Simulation summary

Cs₂MgGe₃Se₈ (P2₁2₁2₁, #19)
functional: DFT-PBEsol
formation energy from the elements: -0.7 eV atom⁻¹